Calculated properties

We ran MACE-MPA-0 (machine-learned potential) on O8 Ti3 W1 in Cm (-2.4% biaxial strain in the (001) plane) and found that its V/N is 12 Å^3/atom.
We ran GGA-PBEsol on Mg3ZnSe4 in Pm-3m and found that its theoretical electronic band gap is 0.0 eV.
When 15R-silicon carbide (-1.5% biaxial strain in the (0001) plane) is calculated with GGA-PBEsol, the CBM effective mass is 0.35 m_0. Experiment gives unstrained SiC (15R, R3m) an electron mass of 1 m_e.
When Ni1 Pt1 Si1 in F-43m is calculated with WC, the density of states N(E) averaged over approximately E_F ± 0.2 eV is 0.598 states/eV per atom and the average v_F is 6.748 10⁵ m/s.
When Ge1 O8 Ti1 Zr2 in I-4 (on the lattice of HfZr2TiO8) is calculated with WC, the theoretical minimum direct band gap is 3.198 eV.
When Al5 N6 Y1 in P3m1 is calculated with r2SCAN meta-GGA (remark: doubtful: it includes the strain energy of another functional's geometry), the ΔH_f is -1.5 eV atom⁻¹.
When Fe3 Ge1 O1 S4 in P-6m2 (+2.4% biaxial strain in the (0001) plane) is calculated with MACE-MPA-0 (machine-learned potential), the V/N is 18 Å^3/atom.
We ran Tersoff (force field) on SiGe in Pm (-3% uniaxial strain along [001]) and found that its lowest zone-center optical phonon frequency (negative if imaginary) is 111.4 cm-1.
When a sheet of InSbSe3 is calculated with GGA-PBE, the lowest zone-center optical phonon frequency (negative if imaginary) is 25.55 cm-1.
We ran PBE+D3(BJ) on ordered AlSe0.5S0.5 in P-6m2 and found that its lowest zone-center optical phonon frequency (negative if imaginary) is 25.53 cm-1, its ⟨ε_∞⟩ is 6.359, its orientationally averaged refractive index in the long-wavelength limit is 2.522 and its birefringence (n_e − n_o) is -0.335.
We ran SevenNet-0 (machine-learned potential) on indium monosulfide (InS) in I4/mcm (-0.75% uniaxial strain along [001]) and found that its E(ε) − E(0) is 0.272 meV/atom and its uniaxial stress (+ tensile, − compressive) is -0.440 GPa.
We ran GGA-PBE on B2 ZrRu and found that its density of states N(E) averaged over approximately E_F ± 0.2 eV is 0.303 states/eV per atom, its average v_F is 5.966 10⁵ m/s, its direction-averaged Drude plasma frequency is 4.660 eV and its ρ_0λ averaged over transport directions is 17.29 10⁻¹⁶ Ω m².